Computed values

GGA-PBEsol gives Mo2YLaN6 (space group Amm2) (-0.75% biaxial strain parallel to (010)) an energy relative to the unstrained structure of 1.034 meV/atom and an average in-plane stress (tensile positive) of -1.569 GPa.

r²SCAN gives Sn5GeSi3C3 (space group Cm) (+1% biaxial strain parallel to (010)) a min. optical phonon freq. at Γ (imag. as negative) of 74.43 cm-1.

EAM (force field) gives Co3Ni (space group Pmmm) a G_VRH of 67.13 GPa, an E_VRH of 178.9 GPa, a ν_VRH of 0.332, a polycrystalline longitudinal sound velocity of 5.510 km s⁻¹, an isotropic aggregate V_S of 2.760 km s⁻¹ and a Debye temperature from elastic constants of 413.3 K.

HSE gives Ga3InPSb2As (space group Pmm2) (-3% strain along the [001] axis, no transverse cell relaxation) a min. optical phonon freq. at Γ (imag. as negative) of 57.93 cm-1.

GGA-PBEsol gives InLaO3 (space group P63/mmc) (+2.4% biaxial strain parallel to (0001)) a min. optical phonon freq. at Γ (imag. as negative) of 71.53 cm-1.

MACE-MPA-0 (machine-learned potential) predicts that Mo3Ir (space group Pm-3n) (at 2.5 GPa) has a mean atomic volume of 15.1 Å³ per atom.

r²SCAN predicts that Zr4NiSi (space group I422) has a mass per unit volume of 6.611 g/cm^3, a mean nearest-neighbour (NN) spacing of 2.750 Å, a cell parameter a of 6.516 Å, a lattice parameter c of 5.344 Å and an average nearest-neighbor distance at the 10-coordinate Si site of 2.766 Å.

DD-PBE0 gives GaAl3BP5 (space group R3m) (-1% biaxial strain in the (0001) plane) a computed electronic band gap of 1.70 eV.

DFT-LDA predicts that CsIF6 (space group R-3m) has a formation energy per atom of -2.19 eV atom⁻¹.

GGA-PBEsol gives AuKRbP (space group P21/m) a formation energy per atom of -0.46 eV atom⁻¹.

PET-OMat-S (machine-learned potential) predicts that Zn4Hg2S5Se (space group R3m) has a B_0 of 59 GPa.

GGA-PBEsol gives KHSe (space group R3m) a mean atomic volume of 24.6 Å³ per atom.